Relaxed structures from a DFT study of Si on In's site next to a vacancy of P in InP (F-43m)

They can include metastable forms and reference structures, such as a clean host or a free molecule. Learned potentials proposed many of the starting structures, and made any amorphous part.

A periodic cell (In127P127Si, charge +1, net moment 1 μB), relaxed in DD-r2SCAN (10.3% exact exchange):
255
Lattice="-11.784 11.784 11.784 11.784 -11.784 11.784 11.784 11.784 -11.784" pbc="T T T"
In 11.776 8.839 -8.841
P 10.305 10.309 -7.364
P 7.361 13.26 -7.362
In 5.891 5.888 -5.875
In 11.774 5.898 -5.892
In 8.832 8.836 -5.885
In 14.707 8.826 -5.879
P 7.374 4.414 -4.397
P 13.261 4.43 -4.426
P 10.306 7.362 -4.407
P 7.351 10.314 -4.423
P 10.304 13.259 -4.421
In 11.761 2.986 -2.965
In 11.775 8.855 -2.951
In 8.826 11.786 -2.95
In 5.849 14.725 -2.984
In 17.681 2.944 -2.937
In 2.962 5.887 -2.939
In 8.842 5.881 -2.919
In 14.726 5.901 -2.943
In 5.886 8.837 -2.944
In 5.996 2.934 -2.838
P 1.48 1.471 -1.468
P 13.289 1.529 -1.506
P 19.15 1.471 -1.466
P 4.441 4.411 -1.457
P 16.209 4.43 -1.478
P 7.366 7.366 -1.466
P 13.272 7.404 -1.489
P 4.394 10.318 -1.5
P 10.303 10.321 -1.473
P 7.336 13.263 -1.498
P 4.412 16.206 -1.482
P 1.486 19.154 -1.476
P 10.328 4.418 -1.439
P 7.554 1.534 -1.289
In 17.678 -0.002 0.005
In 2.95 2.947 0.004
In 14.748 2.986 0.023
In 0.005 5.899 -0.004
In 5.94 5.855 0.013
In 11.813 5.928 -0.03
In 2.959 8.826 -0.005
In 8.841 8.841 0.007
In 0.006 11.781 0.004
In 5.877 11.783 -0.018
In 2.942 14.73 -0.006
In 8.827 14.715 -0.012
In 0.004 17.683 -0.005
In 5.891 17.672 -0.003
In 5.977 0.051 0.054
In 9.217 2.869 0.314
P 13.244 -1.473 1.503
P 4.421 1.466 1.482
P 16.201 1.476 1.471
P 22.093 1.472 1.47
P 1.477 4.421 1.472
P 7.446 4.37 1.475
P 13.222 4.418 1.455
P 4.445 7.345 1.466
P -1.47 7.363 1.476
P 10.312 7.363 1.472
P 16.19 7.362 1.478
P 1.481 10.299 1.471
P 7.357 10.32 1.465
P -1.471 13.256 1.474
P 4.411 13.252 1.466
P 1.474 16.206 1.469
P 7.357 16.189 1.466
P 1.469 22.093 1.468
P 7.448 -1.398 1.66
In 11.469 2.869 2.566
In 11.7 -2.928 2.934
In 2.933 -0.003 2.944
In 20.618 0.001 2.947
In 5.953 2.901 2.912
In 17.675 2.95 2.949
In -0.004 2.951 2.941
In 2.98 5.868 2.943
In 14.702 5.881 2.941
In 0.011 8.827 2.947
In 5.888 8.847 2.94
In 11.777 8.841 2.943
In -2.947 11.785 2.949
In 2.941 11.782 2.944
In 8.84 11.782 2.944
In -0.003 14.736 2.946
In 5.885 14.717 2.943
In 2.945 17.678 2.946
In 5.873 -2.97 3
In 17.669 -2.937 2.951
In 14.707 0.048 2.961
In -2.949 5.898 2.952
In 8.82 5.911 2.963
Si 8.72 -0.129 3.064
P 13.073 1.534 4.229
P 10.124 -1.398 4.336
P 7.456 1.288 4.328
P 10.308 4.37 4.338
P 13.211 -4.376 4.409
P 19.139 -4.418 4.426
P 4.392 -1.484 4.426
P 16.178 -1.456 4.407
P 1.47 1.477 4.414
P -1.476 4.421 4.421
P 4.473 4.373 4.403
P 16.181 4.414 4.409
P 1.492 7.345 4.415
P -4.427 7.366 4.429
P 7.358 7.387 4.426
P 13.25 7.366 4.418
P -1.47 10.303 4.418
P 4.413 10.313 4.42
P 10.319 10.32 4.427
P -4.423 13.26 4.422
P 1.466 13.255 4.418
P 7.366 13.255 4.418
P -1.478 16.207 4.419
P 4.413 16.195 4.414
P 1.465 19.147 4.414
In 11.729 0.051 5.807
In 8.871 2.901 5.831
In 14.622 2.934 5.788
In 11.771 5.855 5.844
In 8.784 -2.97 5.911
In 14.715 -2.933 5.886
In 5.883 -0.053 5.9
In -0.008 0.006 5.885
In 17.66 0.006 5.888
In 2.957 2.941 5.878
In -2.953 2.955 5.899
In 0.005 5.888 5.891
In 5.902 5.884 5.881
In 17.659 5.888 5.893
In -2.951 8.847 5.898
In 2.949 8.828 5.89
In 8.843 8.847 5.896
In 14.728 8.837 5.897
In -5.889 11.79 5.908
In -0.006 11.782 5.889
In 5.896 11.779 5.888
In -2.949 14.734 5.892
In 2.937 14.728 5.887
In 8.841 14.717 5.899
In 5.875 17.649 5.909
P 13.198 -1.444 7.296
P 4.437 1.47 7.346
P 16.135 1.489 7.299
P 7.381 4.373 7.311
P 13.24 4.411 7.343
P 10.318 7.345 7.339
P 13.265 -7.362 7.371
P 4.418 -4.42 7.366
P 10.311 -4.412 7.353
P 16.191 -4.41 7.359
P 1.467 -1.461 7.361
P 7.357 -1.484 7.391
P 10.302 1.466 7.363
P -4.429 4.432 7.375
P 1.481 4.412 7.357
P -7.36 7.374 7.376
P -1.482 7.362 7.368
P 4.424 7.354 7.36
P -4.407 10.328 7.389
P 1.468 10.306 7.368
P 7.363 10.313 7.371
P -7.299 13.273 7.433
P -1.471 13.26 7.366
P 4.425 13.265 7.358
P 7.37 16.195 7.371
In 11.79 -8.838 8.842
In 8.838 -5.89 8.838
In 11.784 -2.933 8.823
In 2.953 0.002 8.83
In 14.697 0.004 8.796
In 0.001 2.942 8.829
In 5.906 2.941 8.827
In 11.78 2.947 8.834
In 2.952 5.883 8.832
In 8.841 5.868 8.804
In 14.723 5.887 8.822
In 0.003 8.818 8.831
In 5.894 8.828 8.835
In 11.788 8.826 8.825
In 2.97 11.774 8.813
In 8.84 11.782 8.843
In 5.878 -2.958 8.861
In 8.84 -0.003 8.851
In -2.957 5.906 8.863
In -5.886 8.851 8.852
In -8.797 11.788 8.871
In -2.961 11.832 8.86
P 10.315 -7.362 10.31
P 7.369 -4.421 10.319
P 13.26 -4.414 10.297
P 4.422 -1.461 10.317
P 10.315 -1.476 10.314
P 1.479 1.476 10.304
P 7.37 1.477 10.314
P 13.251 1.471 10.303
P -1.479 4.411 10.307
P 4.426 4.412 10.302
P 10.311 4.421 10.306
P 7.369 7.345 10.292
P 1.47 7.355 10.314
P -1.503 10.311 10.323
P 4.415 10.306 10.316
P 10.313 10.299 10.303
P -4.409 7.407 10.357
P -7.296 10.34 10.37
In 0.199 11.64 11.584
In 8.838 -8.832 11.786
In 5.892 -5.886 11.793
In 2.951 -2.929 11.793
In 8.841 -2.945 11.791
In 0.004 0.002 11.78
In 5.898 0.006 11.791
In 2.954 2.942 11.782
In 8.843 2.951 11.788
In 0.004 5.866 11.78
In 5.893 5.888 11.779
In 2.953 8.818 11.781
In 8.836 8.827 11.772
In -8.824 8.851 11.784
In 11.78 11.781 11.778
In -2.935 8.856 11.867
P 7.364 -7.362 13.262
P 1.473 -1.464 13.265
P 7.363 -1.476 13.263
P -1.471 1.474 13.255
P 4.421 1.475 13.264
P 1.477 4.411 13.262
P 7.362 4.421 13.26
P -1.482 7.327 13.266
P -7.354 7.372 13.257
P 4.415 7.362 13.266
P 10.308 7.363 13.254
P 7.366 10.303 13.254
In 5.884 -2.948 14.736
In 2.95 0.002 14.741
In 0.012 2.931 14.741
In 5.885 2.955 14.737
In -2.958 5.852 14.741
In 2.921 5.906 14.74
In 8.831 5.898 14.732
P 4.423 -1.47 16.217
P 1.498 1.478 16.231
P -1.466 4.405 16.211
P 4.408 4.432 16.213
P -4.429 7.328 16.213
In 0.018 -0.001 17.691
In 2.984 2.941 17.719
In 0.002 5.888 17.676
P 1.499 -1.466 19.174
P -1.467 1.468 19.157

A periodic cell (In127P127Si), relaxed in DD-r2SCAN (10.3% exact exchange):
255
Lattice="-11.784 11.784 11.784 11.784 -11.784 11.784 11.784 11.784 -11.784" pbc="T T T"
P 10.308 10.313 -7.37
In 5.891 5.886 -5.872
In 11.776 5.9 -5.891
In 8.83 8.845 -5.893
In 14.716 8.832 -5.885
P 7.374 4.416 -4.392
P 13.261 4.429 -4.423
P 10.307 7.377 -4.418
P 7.347 10.318 -4.427
P 10.305 13.258 -4.424
In 11.756 2.992 -2.957
In 11.777 8.864 -2.956
In 8.825 11.787 -2.953
In 5.84 14.722 -2.992
In 17.678 2.944 -2.935
In 2.966 5.883 -2.935
In 8.846 5.898 -2.929
In 14.728 5.905 -2.944
In 5.884 8.839 -2.944
In 6.018 2.927 -2.812
P 1.487 1.471 -1.462
P 13.267 1.524 -1.483
P 19.147 1.47 -1.462
P 4.446 4.411 -1.453
P 10.327 4.446 -1.457
P 16.207 4.429 -1.477
P 7.363 7.37 -1.467
P 13.277 7.417 -1.494
P 4.389 10.322 -1.503
P 10.301 10.323 -1.473
P 7.332 13.264 -1.502
P 4.408 16.202 -1.485
P 1.488 19.154 -1.477
P 7.581 1.545 -1.255
In 17.672 -0.002 0.009
In 2.967 2.938 0.015
In 14.74 2.992 0.028
In 0.009 5.896 -0.004
In 5.944 5.854 0.021
In 11.821 5.936 -0.037
In 2.957 8.827 -0.006
In 8.841 8.84 0.007
In 0.002 11.779 -0.003
In 5.874 11.783 -0.02
In 2.936 14.727 -0.011
In 8.823 14.716 -0.012
In 5.885 17.67 -0.003
In 0.002 23.563 -0.003
In 6.017 0.023 0.082
In 9.269 2.909 0.354
P 13.239 -1.49 1.515
P -1.472 1.471 1.471
P 4.442 1.462 1.484
P 16.195 1.476 1.472
P 1.483 4.42 1.472
P 7.439 4.375 1.482
P 13.24 4.446 1.457
P 4.443 7.35 1.466
P -1.469 7.362 1.475
P 10.312 7.364 1.472
P 1.478 10.3 1.47
P 7.355 10.322 1.465
P -1.472 13.255 1.472
P 4.407 13.253 1.466
P 1.469 16.202 1.468
P 7.356 16.188 1.467
P 7.458 -1.405 1.688
In 11.43 2.909 2.515
In 2.953 -0.005 2.943
Si 8.934 0.012 2.851
In 20.617 0.002 2.944
In 0.002 2.95 2.941
In 5.988 2.873 2.942
In 17.669 2.951 2.949
In 2.986 5.864 2.945
In 14.713 5.898 2.938
In 0.011 8.826 2.949
In 5.885 8.849 2.943
In 11.776 8.84 2.943
In 2.937 11.784 2.944
In 8.837 11.783 2.946
In -0.006 14.735 2.946
In 5.883 14.719 2.943
In 2.944 17.675 2.943
In -0.002 20.623 2.941
In 5.891 -2.959 2.981
In 11.676 -2.919 2.971
In 17.661 -2.935 2.952
In 14.687 0.056 2.96
In -2.949 5.899 2.953
In 8.816 5.911 2.968
In -2.944 11.786 2.95
P 13.039 1.545 4.203
P 10.096 -1.405 4.326
P 7.498 1.251 4.286
P 10.302 4.375 4.345
P 13.212 -4.386 4.411
P 19.135 -4.416 4.425
P 4.402 -1.488 4.427
P 16.167 -1.453 4.403
P 1.478 1.477 4.41
P 19.142 1.475 4.42
P -1.475 4.42 4.42
P 4.479 4.369 4.399
P 16.176 4.416 4.41
P 1.493 7.344 4.415
P -4.426 7.368 4.432
P 7.354 7.393 4.43
P 13.251 7.37 4.42
P -1.471 10.302 4.421
P 4.408 10.315 4.423
P 10.319 10.322 4.429
P -4.42 13.259 4.426
P 1.462 13.254 4.42
P 7.362 13.255 4.422
P -1.48 16.207 4.421
P 4.41 16.191 4.416
P 1.467 19.146 4.415
In 11.701 0.023 5.767
In 8.842 2.873 5.796
In 14.596 2.927 5.766
In 11.763 5.854 5.84
In 11.786 -5.898 5.899
In 8.803 -2.96 5.893
In 14.708 -2.935 5.887
In -0.001 0.009 5.88
In 5.925 -0.031 5.859
In 17.65 0.007 5.884
In 2.967 2.939 5.879
In -2.954 2.953 5.896
In 0.006 5.886 5.891
In 5.901 5.88 5.882
In 17.656 5.886 5.893
In -2.952 8.849 5.906
In 2.945 8.829 5.895
In 8.841 8.849 5.899
In -5.884 11.791 5.917
In -0.009 11.782 5.895
In 5.889 11.781 5.894
In -2.949 14.735 5.899
In 2.934 14.728 5.889
In 8.841 14.719 5.901
In 5.878 17.65 5.905
P 13.191 -1.44 7.287
P 4.448 1.461 7.335
P 10.3 1.462 7.342
P 16.122 1.493 7.287
P 7.385 4.369 7.305
P 13.236 4.411 7.338
P 10.318 7.35 7.34
P 13.269 -7.366 7.376
P 4.419 -4.42 7.365
P 10.306 -4.42 7.357
P 16.191 -4.41 7.36
P 1.47 -1.457 7.358
P 7.356 -1.488 7.382
P -4.43 4.428 7.373
P 1.483 4.41 7.356
P -7.36 7.374 7.377
P -1.483 7.357 7.37
P 4.422 7.353 7.361
P -4.404 10.331 7.4
P 1.463 10.305 7.376
P 7.36 10.315 7.376
P -7.287 13.277 7.446
P -1.472 13.26 7.372
P 4.416 13.263 7.368
P 7.368 16.191 7.374
In 11.794 -8.842 8.848
In 8.84 -5.893 8.84
In 11.783 -2.936 8.814
In 2.962 0.007 8.821
In 8.841 -0.005 8.831
In 14.689 0.003 8.787
In 0.003 2.941 8.83
In 5.905 2.939 8.816
In 11.769 2.938 8.817
In 2.95 5.881 8.834
In 8.839 5.864 8.797
In 14.719 5.883 8.817
In -0.004 8.815 8.839
In 5.889 8.83 8.838
In 11.79 8.827 8.827
In 2.955 11.779 8.829
In 8.839 11.784 8.847
In 5.885 -2.952 8.852
In -2.96 5.902 8.865
In -5.887 8.849 8.86
In -8.787 11.787 8.879
In -2.961 11.84 8.881
P 10.316 -7.366 10.315
P 7.368 -4.422 10.317
P 13.26 -4.414 10.296
P 4.426 -1.457 10.313
P 10.314 -1.476 10.307
P 1.481 1.474 10.302
P 7.374 1.477 10.306
P 13.245 1.471 10.297
P -1.478 4.409 10.308
P 4.428 4.41 10.3
P 10.312 4.42 10.3
P 7.369 7.344 10.291
P 1.467 7.35 10.317
P -1.515 10.294 10.329
P 4.408 10.305 10.32
P 10.314 10.3 10.306
P -4.411 7.398 10.356
P -7.287 10.344 10.377
In 0.18 11.614 11.603
In 8.838 -8.833 11.79
In 5.89 -5.884 11.792
In 2.956 -2.92 11.791
In 8.843 -2.945 11.786
In 0.004 0.003 11.78
In 5.904 0.009 11.785
In 2.954 2.941 11.781
In 8.842 2.95 11.781
In -0.005 5.871 11.789
In 5.892 5.886 11.778
In 11.787 5.896 11.774
In -8.814 8.848 11.785
In 2.945 8.815 11.788
In 8.835 8.826 11.772
In -2.971 8.865 11.892
P 7.362 -7.361 13.263
P 4.417 -4.407 13.261
P 1.473 -1.461 13.267
P 7.369 -1.471 13.26
P -1.472 1.474 13.256
P 4.424 1.474 13.262
P 1.476 4.409 13.261
P 7.364 4.42 13.259
P -1.484 7.333 13.268
P -7.357 7.364 13.261
P 4.414 7.357 13.266
P 10.309 7.362 13.253
P -10.307 10.308 13.253
P 7.363 10.302 13.254
In 5.893 -2.939 14.737
In 2.953 0.003 14.743
In 0.012 2.932 14.745
In 5.888 2.953 14.738
In -2.96 5.861 14.743
In 2.919 5.902 14.744
In 8.831 5.899 14.732
P 4.427 -1.466 16.221
P 1.502 1.48 16.235
P -1.467 4.404 16.212
P 4.411 4.428 16.214
P -4.434 7.325 16.218
In 2.944 -2.945 17.683
In 0.02 -0.001 17.694
In 2.992 2.938 17.728
P 1.503 -1.462 19.178
P -1.466 1.469 19.16

A periodic cell (In127P127Si, charge +2), relaxed in r2SCAN:
255
Lattice="-11.8135 11.8135 11.8135 11.8135 -11.8135 11.8135 11.8135 11.8135 -11.8135" pbc="T T T"
In 8.654 11.582 -8.654
P 10.38 10.317 -7.371
P 7.378 13.322 -7.378
In 8.853 8.828 -5.885
In 5.884 11.798 -5.885
P 4.423 7.37 -4.424
P 10.346 7.375 -4.426
P 7.386 10.332 -4.43
P 4.428 13.298 -4.429
In 8.854 5.897 -2.952
In 14.763 5.912 -2.966
In 2.951 11.81 -2.952
In 2.96 17.709 -2.961
In 2.948 5.887 -2.949
In 5.901 8.847 -2.949
In 11.814 8.859 -2.946
In 8.851 11.801 -2.93
In 5.907 14.766 -2.943
P 7.389 1.477 -1.479
P 4.386 4.381 -1.466
P 10.339 4.429 -1.48
P 16.243 4.427 -1.482
P 1.48 7.385 -1.481
P 7.368 7.363 -1.475
P 13.293 7.38 -1.477
P 4.433 10.336 -1.48
P 10.335 10.327 -1.469
P 1.478 13.289 -1.478
P 7.381 13.29 -1.47
P 4.43 16.242 -1.473
P 1.481 19.181 -1.481
In 11.81 0 0.001
In 17.672 0.009 0.009
In 2.914 2.859 -0.015
In 8.865 2.952 -0.001
In 14.743 2.961 -0.012
In 5.887 5.873 -0.004
In 11.808 5.908 -0.002
In -0.009 5.954 0.009
In 8.849 8.845 0.002
In 2.954 8.867 -0.001
In -0.001 11.816 0.001
In 5.904 11.811 0.005
In 2.955 14.761 0.001
In 0.007 17.701 -0.008
Si -0.107 0.106 0.107
P 1.496 4.442 1.433
P 7.389 -1.48 1.478
P 4.441 1.469 1.469
P 10.339 1.479 1.479
P 16.211 1.476 1.477
P 7.385 4.427 1.476
P 13.283 4.431 1.476
P -1.477 7.415 1.477
P 4.438 7.387 1.467
P 10.334 7.38 1.476
P 1.486 10.344 1.478
P 7.383 10.333 1.475
P -1.48 13.288 1.479
P 4.433 13.289 1.479
P 1.479 16.238 1.478
P -1.47 19.185 1.469
In 2.914 -0.016 2.859
In 17.672 2.945 2.945
In -2.946 5.954 2.945
In 11.812 8.858 2.948
In 8.861 11.812 2.949
In 2.951 17.728 2.942
In 0.015 20.712 2.859
In 8.865 -0.002 2.952
In 14.743 -0.013 2.962
In 5.916 2.951 2.952
In 11.807 2.96 2.96
In 2.985 5.928 2.96
In 8.861 5.907 2.957
In 14.756 5.905 2.952
In 0.012 8.883 2.962
In 5.916 8.861 2.959
In -2.96 11.82 2.96
In 2.968 11.815 2.964
In 0.001 14.762 2.952
In 5.905 14.77 2.953
In -2.952 17.71 2.952
In 0.231 3.159 3.159
P 4.386 -1.466 4.381
P 10.339 -1.48 4.43
P 16.243 -1.482 4.427
P 1.496 1.433 4.442
P 7.385 1.475 4.428
P 13.283 1.476 4.432
P -1.509 4.435 4.435
P 4.436 4.428 4.429
P 10.337 4.441 4.441
P 16.239 4.432 4.432
P -4.433 7.387 4.432
P 1.481 7.383 4.427
P 7.39 7.387 4.438
P 13.286 7.383 4.429
P -1.477 10.343 4.432
P 4.45 10.338 4.445
P 10.335 10.334 4.425
P -4.442 13.289 4.441
P 1.479 13.288 4.43
P 7.385 13.289 4.428
P -1.476 16.241 4.428
P 4.425 16.251 4.423
P -4.429 19.19 4.429
P 1.465 19.241 4.381
In 8.854 -2.952 5.898
In 14.763 -2.966 5.913
In 2.948 -2.949 5.887
In 5.887 -0.004 5.873
In 11.808 -0.003 5.909
In 2.985 2.96 5.929
In 8.861 2.956 5.908
In 14.756 2.952 5.906
In -5.907 5.906 5.907
In 0.015 5.928 5.929
In 5.916 5.912 5.912
In 11.811 5.923 5.924
In -2.953 8.87 5.906
In 2.966 8.864 5.913
In 8.871 8.862 5.915
In -5.924 11.815 5.924
In 0.002 11.818 5.909
In 5.94 11.809 5.926
In -2.957 14.766 5.908
In 2.951 14.772 5.898
In -5.913 17.71 5.912
In 0.003 17.74 5.873
In -0.009 0.009 5.955
In -2.946 2.945 5.954
P 4.423 -4.424 7.37
P 10.346 -4.426 7.375
P 1.48 -1.481 7.385
P 7.368 -1.476 7.364
P 13.293 -1.477 7.38
P -1.477 1.476 7.416
P 4.438 1.466 7.388
P 10.334 1.476 7.381
P -4.433 4.432 7.387
P 1.481 4.427 7.384
P 7.39 4.437 7.388
P 13.286 4.429 7.383
P -7.381 7.38 7.381
P -1.485 7.385 7.385
P 4.443 7.389 7.39
P 10.349 7.416 7.416
P -4.43 10.34 7.383
P 1.476 10.333 7.38
P 7.432 10.347 7.427
P -7.417 13.277 7.416
P -1.477 13.292 7.381
P 4.426 13.28 7.375
P -4.438 16.236 7.388
P 1.475 16.258 7.364
In 8.853 -5.885 8.828
In 5.901 -2.95 8.847
In 8.849 0.001 8.845
In -0.002 14.777 8.845
In 5.884 14.773 8.828
In 11.814 -2.946 8.859
In 2.954 -0.002 8.868
In 11.812 2.948 8.859
In 0.012 2.962 8.884
In 5.916 2.959 8.862
In -2.953 5.905 8.871
In 2.966 5.912 8.864
In 8.871 5.914 8.862
In -5.896 8.852 8.853
In 0.003 8.861 8.862
In 5.926 8.864 8.865
In 11.848 8.889 8.89
In -8.89 11.778 8.89
In -2.949 11.814 8.859
In 2.945 11.812 8.859
In 8.954 11.798 8.899
In -5.915 14.756 8.862
P 10.38 -7.372 10.317
P 7.386 -4.43 10.332
P 4.433 -1.48 10.337
P 10.335 -1.469 10.327
P 1.486 1.478 10.345
P 7.383 1.474 10.334
P -1.477 4.431 10.343
P 4.45 4.445 10.338
P 10.335 4.424 10.334
P -4.43 7.383 10.34
P 1.476 7.38 10.333
P 7.432 7.427 10.348
P -7.368 10.332 10.332
P -1.476 10.335 10.336
P 4.428 10.333 10.333
P 7.371 13.246 10.317
P 1.468 13.292 10.327
P 10.532 10.476 10.477
P -10.477 13.095 10.477
In 8.654 -8.655 11.582
In 5.884 -5.885 11.799
In 2.951 -2.952 11.81
In 8.851 -2.93 11.801
In -0.001 0 11.816
In 5.904 0.004 11.811
In 8.861 2.948 11.812
In -2.96 2.96 11.82
In 2.968 2.964 11.815
In -5.924 5.923 11.816
In 0.002 5.908 11.818
In 5.94 5.926 11.81
In -8.89 8.889 11.778
In -2.949 8.858 11.815
In 2.945 8.859 11.812
In 8.954 8.898 11.798
In -5.889 11.805 11.806
P -10.477 10.476 13.095
P 7.371 10.317 13.247
P 7.378 -7.379 13.323
P 4.428 -4.429 13.299
P 1.478 -1.478 13.289
P 7.381 -1.47 13.29
P -1.48 1.479 13.288
P 4.433 1.479 13.29
P -4.442 4.441 13.29
P 1.479 4.43 13.288
P 7.385 4.428 13.289
P -7.417 7.416 13.278
P -1.477 7.38 13.293
P 4.426 7.374 13.28
P 1.468 10.327 13.292
In 5.907 -2.943 14.766
In 2.955 0.001 14.762
In 0.001 2.952 14.762
In 5.905 2.952 14.77
In -2.957 5.907 14.766
In 2.951 5.897 14.773
In -0.002 8.845 14.778
In 5.884 8.828 14.774
In -5.915 8.862 14.756
P 4.43 -1.474 16.243
P 1.479 1.477 16.238
P -1.476 4.427 16.242
P -4.438 7.387 16.237
P 4.425 4.423 16.251
P 1.475 7.363 16.259
In 2.96 -2.961 17.709
In 0.007 -0.008 17.702
In 2.951 2.942 17.728
In -2.952 2.951 17.71
In -5.913 5.912 17.711
In 0.003 5.873 17.74
P 1.481 -1.482 19.182
P -1.47 1.469 19.185
P -4.429 4.428 19.191
P 1.465 4.381 19.241
In 0.015 2.859 20.712
